Computed values

crystal, space group, system, functional, result
Ti16Fe15Bi, Fm-3m, -, DFT-r2SCAN, energy of formation -0.18 eV per atom
niobium tetratelluride (NbTe₄), "P4/mcc, #124", face: (0 0 1), "a learned potential, on slabs that it relaxed and DFT didn't", "mean surface energy of the equilibrium shape, from slabs that a learned potential relaxed and DFT didn't 0.35 J/m²; share of the equilibrium shape on its main form of face, from slabs that a learned potential relaxed and DFT didn't 40 %; flatness of the equilibrium shape, from slabs that a learned potential relaxed and DFT didn't 1; elongation of the equilibrium shape, from slabs that a learned potential relaxed and DFT didn't 1.92; sphericity of the equilibrium shape, from slabs that a learned potential relaxed and DFT didn't 0.89; share of the equilibrium shape on {001}, from slabs that a learned potential relaxed and DFT didn't 0.00 %"